According to MACE-MPA-0 (machine-learned potential), cesium lithium tantalum oxide (CsLiTa$_2$O$_6$) [Pmm2] (remark: doubtful: it relaxed to a cell whose proportions differ from the given one's by over 8%; without LO-TO splitting) has a highest zone-center phonon frequency of 874 cm⁻¹.
At the DFT (PBE) level, K$_2$As$_2$SnS$_6$ [P$\bar{3}$] (at the lattice parameters of Tl$_2$As$_2$SnS$_6$) (remark: without LO-TO splitting) shows a highest zone-center phonon frequency of 384 cm⁻¹.
According to PBE+D3, 1T-SnSe2 [P-3m1] (+3% uniaxial strain along [1-100]) (remark: without LO-TO splitting) has a highest zone-center phonon frequency of 234 cm⁻¹.
At the revPBE level, CuAu-I ordered InGaAs2 [P-4m2] (+1.5% biaxial strain in the (001) plane) (remark: without LO-TO splitting) shows a highest zone-center phonon frequency of 221 cm⁻¹.
At the PET-MAD-S 1.6+D3(BJ) (machine-learned potential) level, ordered ZnSe$_{0.5}$Te$_{0.5}$ [P$\bar{4}$m2] (uniaxially strained by -1% along [110]) (remark: without LO-TO splitting) shows a highest zone-center phonon frequency of 203 cm⁻¹.
According to PBE+D3(BJ), ordered AlSe$_{0.75}$S$_{0.25}$ [P3m1] (uniaxial [11$\bar{2}$0] strain of +1%, laterally clamped) (remark: without LO-TO splitting) has a highest zone-center phonon frequency of 468 cm⁻¹.
At the PET-OMAD-S (machine-learned potential) level, Al$_3$B$_3$N$_4$Sb$_2$ [Cm] (remark: without LO-TO splitting) shows a highest zone-center phonon frequency of 1172 cm⁻¹.
According to DFT-LDA, CuH [P63mc] (+2% biaxial strain in the (10-10) plane) (remark: without LO-TO splitting) has a highest zone-center phonon frequency of 1210 cm⁻¹.